Simulation summary

## Ga3AlN2As2 in P3m1, neutral As vacancy (next to 3 Al and 1 Ga), 32-atom cell
PBE results
remark: doubtful
average DOS within approximately ±0.4 eV of the Fermi level: 0.181 states/eV per atom

## Si2CGe in Cm
AM05 results
average DOS within approximately ±0.4 eV of the Fermi level: 0.130 states/eV per atom

## ZrCuSiAs in P4/nmm, Hf substituting for Zr, 12.5% Hf
RPBE results
average DOS within approximately ±0.4 eV of the Fermi level: 0.201 states/eV per atom

## NbW₂Si₆ in C222
PBEsol results
average DOS within approximately ±0.4 eV of the Fermi level: 0.240 states/eV per atom

## YCI, two-dimensional crystal
PBE results
average DOS within approximately ±0.4 eV of the Fermi level: 0.264 states/eV per atom

## Ru₇Rh₃ in P6̄m2, point defect Pt_Rh (next to 12 Rh), 11.1% Pt-doped
PBEsol results
average DOS within approximately ±0.4 eV of the Fermi level: 0.991 states/eV per atom

## lacunar spinel GaTa₄Se₈, point defect Nb_Ta, 25% Nb-doped
LDA results
remark: doubtful
average DOS within approximately ±0.4 eV of the Fermi level: 0.404 states/eV per atom

## ordered HfS₀.₅Se₀.₅Te in P3m1, point defect P_S, substituted fraction x = 1/4
PBE+D3(BJ) results
average DOS within approximately ±0.4 eV of the Fermi level: 0.218 states/eV per atom

## Mg6HgSn in P4/mmm, neutral Sn vacancy, 32-atom cell
BLYP results
average DOS within approximately ±0.4 eV of the Fermi level: 0.389 states/eV per atom

## NbWS₃Se in P3m1, neutral point defect Hᵢ, calculated in a cell of 24 atoms
LDA results
average DOS within approximately ±0.4 eV of the Fermi level: 0.288 states/eV per atom

## Fe₇Co in Im3̄m
WC results
average DOS within approximately ±0.4 eV of the Fermi level: 0.843 states/eV per atom
spin polarisation of the electronic states near the Fermi level: 11.12 %
maximum local spin moment: 2.389 μ_B

## anti-ThCr2Si2-type La₂BiO₂, neutral point defect Hᵢ, calculated in a cell of 25 atoms
SCAN results
average DOS within approximately ±0.4 eV of the Fermi level: 0.122 states/eV per atom